First-principles data

interstitial H in non-crystalline In-Zn oxide of metal ratio In:Zn = 2:1 (structure 2, 168 atoms per cell) was studied in HSE06 + transition-state theory with r2SCAN prefactors (remark: a learned potential made the glass; the activation energy is too high, to judge by measurements), where its log10 D_0 (cm²/s), q = +1, 100–400 °C equals -0.5.
Within HSE06 + transition-state theory with r2SCAN prefactors, amorphous indium gallium zinc oxide (In:Ga:Zn = 1:1:4 in atomic ratio) with interstitial hydrogen (structure 6, 156 atoms per cell) (remark: a learned potential made the glass; the activation energy is too high, to judge by measurements) is found to have a log10 D_0 (cm²/s), q = +1, 100–400 °C of -0.9.
Within HSE06 + transition-state theory with r2SCAN prefactors, interstitial H in non-crystalline Ga-Zn oxide of metal ratio Ga:Zn = 1:5 (structure 1, 150 atoms per cell) (remark: a learned potential made the glass; the activation energy is too high, to judge by measurements) is found to have a log10 D_0 (cm²/s), q = +1, 100–400 °C of -0.4.
an O vacancy in amorphous In-Ga-Zn oxide (In:Ga:Zn = 2:1:3) (162-atom sample no. 6) was studied in HISS + transition-state theory with r2SCAN prefactors (remark: a learned potential made the glass; not checked against measurements), where its log10 D_0 (cm²/s), q = +2, 100–400 °C equals -1.4.
interstitial H in non-crystalline In-Ga oxide of metal ratio In:Ga = 1:1 (structure 7, 180 atoms per cell) was studied in HSE06 (relaxed in HSE06) + transition-state theory with r2SCAN prefactors (remark: a learned potential made the glass; the activation energy is too high, to judge by measurements), where its log10 D_0 (cm²/s), q = +1, 100–400 °C equals -0.9.
Within r2SCAN + transition-state theory, oxygen vacancy in amorphous In–Zn–O (In:Zn = 5:1) (structure 3, 174 atoms per cell) (remark: a learned potential made the glass; not checked against measurements; corrected for the glass's own relaxation) is found to have a log10 D_0 (cm²/s), q = +2, 100–400 °C of -0.8.
Within HSE06 + transition-state theory with r2SCAN prefactors, interstitial H in non-crystalline In-Zn oxide of metal ratio In:Zn = 1:3 (structure 7, 153 atoms per cell) (remark: a learned potential made the glass; the activation energy is too high, to judge by measurements) is found to have a log10 D_0 (cm²/s), q = +1, 100–400 °C of -0.8.